Simulation summary

| crystal | symmetry | system | method | computed band gap [eV] | experiment |
|---|---|---|---|---|---|
| PbHf3Se8 | Cmmm | +1.5% uniaxial strain along [010] | DFT (PBEsol) | 0.0 | - |
| LiF | Fm-3m | +1% uniaxial strain along [001] | HSE06@PBE | 11.0 | unstrained LiF (Fm-3m): band gap = 13.6 eV (direct) |
| SnGeSi4N8 | Pm | -1.2% uniaxial strain along [100] | PBE+D3 | 2.9 | - |
| rhombohedral Al4C3 | - | +3% uniaxial strain along [0001] | DFT (LDA) | 1.2 | unstrained Al4C3 (R-3m): band gap = 2.0 eV (approximate value) |
| Pb2ZrSnO6 | Fm-3m | - | DFT (r2SCAN) | 3.0 | - |
| CdZn3S2Te2 | Cmm2 | +1% uniaxial strain along [001] | PBE0@PBE | 2.2 | - |
| CaTiO3 | P4mm | - | HSE06+D3(BJ) | 3.8 | CaTiO3 (Pnma): band gap = 3.4 eV |
| SnPbSi | C2/m | on the lattice of SnGeSi | DFT (PBEsol) | 0.0 | - |